r²SCAN+rVV10 gives Bi3SbTe6 in P21/m a D_calc of 7.04 g/cc, an energy relative to competing phases of 43 meV atom⁻¹ and a crystal binding energy relative to isolated atoms of 2.71 eV/atom.
r²SCAN+U gives ZnFe2O4 in Imma, no. 74 a D_calc of 5.38 g/cc and an energy relative to competing phases of 23 meV atom⁻¹. Experimentally, ZnFe2O4 (spinel, Fd-3m) has a density of 5.4 g/cm³ (X-ray density).
DFT (r2SCAN) gives HfTaSe4 in C2/m, no. 12 a D_calc of 7.58 g/cc, an energy relative to competing phases of 47 meV atom⁻¹, a crystal binding energy relative to isolated atoms of 5.28 eV/atom and an electronic density of states at the Fermi level N(EF) of 0.35 per eV per atom.
DFT (r2SCAN) gives ErCu2Ga2 in I4/mmm, no. 139 a D_calc of 8.69 g/cc, an energy relative to competing phases of 19 meV atom⁻¹ and an electronic density of states at the Fermi level N(EF) of 0.45 per eV per atom.
r²SCAN+rVV10 predicts that Sr2AlSbO6 in I4/m, no. 87 has a D_calc of 5.99 g/cc, an energy relative to competing phases of -53 meV atom⁻¹ and a crystal binding energy relative to isolated atoms of 5.62 eV/atom.
r²SCAN+rVV10 gives K3Hg4F12 in Pm, no. 6 a D_calc of 5.76 g/cc, an energy relative to competing phases of 34 meV atom⁻¹, a crystal binding energy relative to isolated atoms of 2.88 eV/atom and an electronic density of states at the Fermi level N(EF) of 0.31 per eV per atom.
DFT (r2SCAN) predicts that Magnéli phase V6O11 has a D_calc of 4.72 g/cc, an energy relative to competing phases of 0 meV atom⁻¹, a crystal binding energy relative to isolated atoms of 6.15 eV/atom and an electronic density of states at the Fermi level N(EF) of 0.27 per eV per atom.
DFT (r2SCAN) gives Sm4PdO7 in P-1, no. 2 a D_calc of 7.91 g/cc and an energy relative to competing phases of 6 meV atom⁻¹.
r²SCAN+rVV10 predicts that RbNbB2O6 in Pmn21, no. 31 has a D_calc of 3.57 g/cc, an energy relative to competing phases of 10 meV atom⁻¹ and a crystal binding energy relative to isolated atoms of 6.46 eV/atom.
DFT (r2SCAN) gives NaTa2Se4 in Imm2, no. 44 a D_calc of 7.22 g/cc, an energy relative to competing phases of 0 meV atom⁻¹, a crystal binding energy relative to isolated atoms of 4.93 eV/atom and an electronic density of states at the Fermi level N(EF) of 0.45 per eV per atom.
DFT (r2SCAN) gives YNiB4 in I4/mmm, no. 139 a D_calc of 5.28 g/cc, an energy relative to competing phases of -33 meV atom⁻¹, a crystal binding energy relative to isolated atoms of 6.20 eV/atom and an electronic density of states at the Fermi level N(EF) of 0.28 per eV per atom.
DFT (r2SCAN) gives Ca2Cd5 in Ibam a D_calc of 6.05 g/cc, an energy relative to competing phases of 52 meV atom⁻¹, a crystal binding energy relative to isolated atoms of 1.65 eV/atom and an electronic density of states at the Fermi level N(EF) of 0.46 per eV per atom.
r²SCAN+rVV10 predicts that willemite-type Zn2GeO4 has a D_calc of 4.82 g/cc, an energy relative to competing phases of 38 meV atom⁻¹ and a crystal binding energy relative to isolated atoms of 4.46 eV/atom. In experiments on it, the density is 4.823 g/cm³ (R-3).
DFT (r2SCAN) gives Er2GaTe in Cmcm a D_calc of 8.67 g/cc, an energy relative to competing phases of 1 meV atom⁻¹ and an electronic density of states at the Fermi level N(EF) of 0.58 per eV per atom.
r²SCAN+rVV10 gives InS in P63/mmc a D_calc of 4.61 g/cc, an energy relative to competing phases of 13 meV atom⁻¹ and a crystal binding energy relative to isolated atoms of 3.55 eV/atom. Experiment gives InS (orthorhombic, Pnnm) a density of 5.2 g/cm³ (298 K).
DFT (r2SCAN) gives hcp Hf in P63/mmc a D_calc of 13.26 g/cc, an energy relative to competing phases of 0 meV atom⁻¹, a crystal binding energy relative to isolated atoms of 6.36 eV/atom and an electronic density of states at the Fermi level N(EF) of 0.62 per eV per atom. In the lab, Hf (P63/mmc) shows a density of 13.1 g/cm³ (α, 300 K) and a cohesive energy of 148.5 kcal/mol (298 K).
DFT (r2SCAN) gives ferropseudobrookite (FeTi2O5) a D_calc of 4.20 g/cc, an energy relative to competing phases of 17 meV atom⁻¹ and a crystal binding energy relative to isolated atoms of 6.35 eV/atom.
rev-vdW-DF2 gives tetradymite-type Sb2Te2Se in R-3m, no. 166 a D_calc of 6.19 g/cc and an energy relative to competing phases of -10 meV atom⁻¹.
DFT (r2SCAN) predicts that EuIrZn2 in Cmcm, no. 63 has a D_calc of 10.11 g/cc, an energy relative to competing phases of 30 meV atom⁻¹, a crystal binding energy relative to isolated atoms of 3.49 eV/atom and an electronic density of states at the Fermi level N(EF) of 0.69 per eV per atom.
r²SCAN+rVV10 predicts that AgMgInTe3 in Cm has a D_calc of 5.21 g/cc, an energy relative to competing phases of 18 meV atom⁻¹ and a crystal binding energy relative to isolated atoms of 3.07 eV/atom.
DFT (r2SCAN) predicts that Nb2B in I4/m, no. 87 has a D_calc of 7.94 g/cc, an energy relative to competing phases of 68 meV atom⁻¹, a crystal binding energy relative to isolated atoms of 6.85 eV/atom and an electronic density of states at the Fermi level N(EF) of 0.57 per eV per atom.
rev-vdW-DF2 gives PdAsTe in P213, no. 198 a D_calc of 7.94 g/cc, an energy relative to competing phases of 25 meV atom⁻¹ and an electronic density of states at the Fermi level N(EF) of 0.51 per eV per atom.
DFT (r2SCAN) gives Zr3FeN in Cmcm a D_calc of 6.96 g/cc, an energy relative to competing phases of 47 meV atom⁻¹, a crystal binding energy relative to isolated atoms of 6.15 eV/atom and an electronic density of states at the Fermi level N(EF) of 0.68 per eV per atom.
r²SCAN+rVV10 gives CsTeF5 in Pnma a D_calc of 4.47 g/cc, an energy relative to competing phases of -48 meV atom⁻¹ and a crystal binding energy relative to isolated atoms of 3.73 eV/atom. Experimentally, CsTeF5 (Pnma) has a density of 4.12 g/cm³ (orthorhombic, single crystal, measured density).
r²SCAN+rVV10 predicts that Ag2CdZn3Ga2S8 in P1, no. 1 has a D_calc of 4.56 g/cc, an energy relative to competing phases of 8 meV atom⁻¹ and a crystal binding energy relative to isolated atoms of 3.48 eV/atom.
DFT (r2SCAN) predicts that LuAlO3 perovskite has a D_calc of 8.37 g/cc, an energy relative to competing phases of 8 meV atom⁻¹ and a crystal binding energy relative to isolated atoms of 6.90 eV/atom. As measured, it has a density of 8.3 g/cm³ (perovskite, single crystal, Ce-activated).
DFT (r2SCAN) gives AcGaO3 in Pm-3m, no. 221 a D_calc of 9.33 g/cc, an energy relative to competing phases of -43 meV atom⁻¹ and a crystal binding energy relative to isolated atoms of 5.94 eV/atom.
DFT (r2SCAN) predicts that CaPt2Au4 in I4/mmm, no. 139 has a D_calc of 15.58 g/cc, an energy relative to competing phases of 39 meV atom⁻¹, a crystal binding energy relative to isolated atoms of 4.28 eV/atom and an electronic density of states at the Fermi level N(EF) of 0.38 per eV per atom.
DFT (r2SCAN) gives LiMgZr in P4/nmm, no. 129 a D_calc of 3.11 g/cc, an energy relative to competing phases of 17 meV atom⁻¹, a crystal binding energy relative to isolated atoms of 3.01 eV/atom and an electronic density of states at the Fermi level N(EF) of 0.53 per eV per atom.
DFT (r2SCAN) gives 3C-GaP a D_calc of 4.13 g/cc and an energy relative to competing phases of -465 meV atom⁻¹. Measurements on it find a density of 4138 kg/m³ (zincblende, 298 K).
r²SCAN+rVV10 predicts that RbLiBeTe2 in Cmme, no. 67 has a D_calc of 4.25 g/cc, an energy relative to competing phases of -17 meV atom⁻¹ and a crystal binding energy relative to isolated atoms of 3.22 eV/atom.
DFT (r2SCAN) predicts that Sc3As2Se in Pmmn, no. 59 has a D_calc of 4.91 g/cc, an energy relative to competing phases of 14 meV atom⁻¹, a crystal binding energy relative to isolated atoms of 5.10 eV/atom and an electronic density of states at the Fermi level N(EF) of 0.32 per eV per atom.